DFT results

Compound, Space group, Functional, Result
Ca3Ga3TaSi2O14, P321, r2SCAN, longitudinal e_max 0.21 C m⁻²; effective d33 along the optimum direction 2.7 pC/N; highest shear-mode piezoelectric charge coefficient 38.2 pC/N; magnitude of dh 0.0 pC/N; maximum longitudinal piezoelectric voltage coefficient 12.0 mV m/N; max. coupling kt² 0.1 %
Zr2TiPt4Sb4, "I-42m, No. 121", r2SCAN, longitudinal e_max 0.08 C m⁻²; effective d33 along the optimum direction 0.7 pC/N; highest shear-mode piezoelectric charge coefficient 1.5 pC/N; magnitude of dh 0.0 pC/N; maximum longitudinal piezoelectric voltage coefficient 4.0 mV m/N; max. coupling kt² 0.0 %
MgAl2Te2Se2, P1, r2SCAN+rVV10 and r2SCAN, longitudinal e_max 0.23 C m⁻²; effective d33 along the optimum direction 4.1 pC/N; highest shear-mode piezoelectric charge coefficient 8.1 pC/N; magnitude of dh 0.7 pC/N; maximum longitudinal piezoelectric voltage coefficient 55.3 mV m/N; max. coupling kt² 0.9 %
Bi4Ti3O12, "Pc, No. 7", r2SCAN, longitudinal e_max 6.74 C m⁻²; effective d33 along the optimum direction 62.0 pC/N; highest shear-mode piezoelectric charge coefficient 121 pC/N; magnitude of dh 46.2 pC/N; maximum longitudinal piezoelectric voltage coefficient 59.1 mV m/N; max. coupling kt² 35.1 %
MgHgS2, P3m1, r2SCAN, longitudinal e_max 0.51 C m⁻²; effective d33 along the optimum direction 10.7 pC/N; highest shear-mode piezoelectric charge coefficient 20.6 pC/N; magnitude of dh 0.5 pC/N; maximum longitudinal piezoelectric voltage coefficient 105 mV m/N; max. coupling kt² 3.0 %
Ga7S10, "R32, No. 155", r2SCAN, longitudinal e_max 0.06 C m⁻²; effective d33 along the optimum direction 1.4 pC/N; highest shear-mode piezoelectric charge coefficient 3.2 pC/N; magnitude of dh 0.0 pC/N; maximum longitudinal piezoelectric voltage coefficient 20.8 mV m/N; max. coupling kt² 0.1 %
chalcopyrite MgSiN2, "I-42d, No. 122", r2SCAN, longitudinal e_max 0.87 C m⁻²; effective d33 along the optimum direction 3.1 pC/N; highest shear-mode piezoelectric charge coefficient 10.2 pC/N; magnitude of dh 0.0 pC/N; maximum longitudinal piezoelectric voltage coefficient 38.3 mV m/N; max. coupling kt² 2.4 %
24R-SiC, -, r2SCAN, longitudinal e_max 0.04 C m⁻²; effective d33 along the optimum direction 0.1 pC/N; highest shear-mode piezoelectric charge coefficient 0.2 pC/N; magnitude of dh 0.0 pC/N; maximum longitudinal piezoelectric voltage coefficient 1.1 mV m/N; max. coupling kt² 0.0 %
SrB4S7, "Pmn21, No. 31", r2SCAN, longitudinal e_max 0.19 C m⁻²; effective d33 along the optimum direction 1.2 pC/N; highest shear-mode piezoelectric charge coefficient 1.1 pC/N; magnitude of dh 0.7 pC/N; maximum longitudinal piezoelectric voltage coefficient 12.3 mV m/N; max. coupling kt² 0.2 %
half-Heusler ZrCoSb, -, r2SCAN, longitudinal e_max 0.48 C m⁻²; effective d33 along the optimum direction 3.3 pC/N; highest shear-mode piezoelectric charge coefficient 5.7 pC/N; magnitude of dh 0.0 pC/N; maximum longitudinal piezoelectric voltage coefficient 14.1 mV m/N; max. coupling kt² 0.4 %
CaBi2HfO6, "R3, No. 146", r2SCAN, "longitudinal e_max 4.67 C m⁻²; magnitude of dh 40.1 pC/N; maximum longitudinal piezoelectric voltage coefficient 154 mV m/N; max. coupling kt² 47.0 %; max. thickness-shear k² 74.7 %; maximum e31,f 7.24 C m⁻²"
LuY3O6, "C2, No. 5", r2SCAN, longitudinal e_max 0.06 C m⁻²; effective d33 along the optimum direction 0.3 pC/N; highest shear-mode piezoelectric charge coefficient 0.5 pC/N; magnitude of dh 0.2 pC/N; maximum longitudinal piezoelectric voltage coefficient 2.4 mV m/N; max. coupling kt² 0.0 %
Tl3Ga9O2S13, "P-6, No. 174", r2SCAN, "longitudinal e_max 0.68 C m⁻²; magnitude of dh 0.0 pC/N; maximum longitudinal piezoelectric voltage coefficient 102 mV m/N; maximum e31,f 1.04 C m⁻²"
CaTiSi2O7, "C2, No. 5", r2SCAN, longitudinal e_max 1.65 C m⁻²; effective d33 along the optimum direction 12.7 pC/N; highest shear-mode piezoelectric charge coefficient 38.6 pC/N; magnitude of dh 2.4 pC/N; maximum longitudinal piezoelectric voltage coefficient 75.5 mV m/N; max. coupling kt² 8.7 %
AgAlSiSe4, "I-4, No. 82", r2SCAN+rVV10 and r2SCAN, longitudinal e_max 0.20 C m⁻²; effective d33 along the optimum direction 4.4 pC/N; highest shear-mode piezoelectric charge coefficient 8.5 pC/N; magnitude of dh 0.0 pC/N; maximum longitudinal piezoelectric voltage coefficient 59.4 mV m/N; max. coupling kt² 0.8 %
BaAg2HfSe4, "I222, No. 23", r2SCAN+rVV10 and r2SCAN, longitudinal e_max 0.23 C m⁻²; effective d33 along the optimum direction 13.2 pC/N; highest shear-mode piezoelectric charge coefficient 46.3 pC/N; magnitude of dh 0.0 pC/N; maximum longitudinal piezoelectric voltage coefficient 110 mV m/N; max. coupling kt² 0.8 %
LaYZn2As2O2, "P4mm, No. 99", r2SCAN, longitudinal e_max 0.90 C m⁻²; effective d33 along the optimum direction 22.8 pC/N; highest shear-mode piezoelectric charge coefficient 58.0 pC/N; magnitude of dh 2.3 pC/N; maximum longitudinal piezoelectric voltage coefficient 89.7 mV m/N; max. coupling kt² 3.1 %
AsPO5, "P212121, No. 19", r2SCAN, longitudinal e_max 0.08 C m⁻²; effective d33 along the optimum direction 0.4 pC/N; highest shear-mode piezoelectric charge coefficient 1.0 pC/N; magnitude of dh 0.0 pC/N; maximum longitudinal piezoelectric voltage coefficient 5.4 mV m/N; max. coupling kt² 0.0 %
Zn2GaSbO6, R3, r2SCAN, longitudinal e_max 0.67 C m⁻²; effective d33 along the optimum direction 3.2 pC/N; highest shear-mode piezoelectric charge coefficient 4.0 pC/N; magnitude of dh 1.0 pC/N; maximum longitudinal piezoelectric voltage coefficient 15.5 mV m/N; max. coupling kt² 0.7 %
HgZn2Te3, "Cc, No. 9", r2SCAN+rVV10 and r2SCAN, longitudinal e_max 0.05 C m⁻²; effective d33 along the optimum direction 0.8 pC/N; highest shear-mode piezoelectric charge coefficient 2.0 pC/N; magnitude of dh 0.3 pC/N; maximum longitudinal piezoelectric voltage coefficient 6.8 mV m/N; max. coupling kt² 0.0 %
hexagonal perovskite CsCuCl3, "P6122, No. 178", r2SCAN+rVV10 and HSE06, longitudinal e_max 0.00 C m⁻²; effective d33 along the optimum direction 0.0 pC/N; highest shear-mode piezoelectric charge coefficient 2.6 pC/N; magnitude of dh 0.0 pC/N; maximum longitudinal piezoelectric voltage coefficient 0.0 mV m/N; max. coupling kt² 0.0 %
wurtzite BP, "P63mc, No. 186", r2SCAN, longitudinal e_max 0.33 C m⁻²; effective d33 along the optimum direction 0.7 pC/N; highest shear-mode piezoelectric charge coefficient 0.9 pC/N; magnitude of dh 0.1 pC/N; maximum longitudinal piezoelectric voltage coefficient 8.9 mV m/N; max. coupling kt² 0.3 %
ordered ZnSe0.75S0.25, "P-43m, No. 215", r2SCAN, longitudinal e_max 0.03 C m⁻²; effective d33 along the optimum direction 0.4 pC/N; highest shear-mode piezoelectric charge coefficient 0.6 pC/N; magnitude of dh 0.0 pC/N; maximum longitudinal piezoelectric voltage coefficient 4.5 mV m/N; max. coupling kt² 0.0 %
h-YMnO3, "P63cm, No. 185", r2SCAN+U and HSE06, longitudinal e_max 0.37 C m⁻²; effective d33 along the optimum direction 1.6 pC/N; highest shear-mode piezoelectric charge coefficient 3.9 pC/N; magnitude of dh 0.4 pC/N; maximum longitudinal piezoelectric voltage coefficient 10.7 mV m/N; max. coupling kt² 0.3 %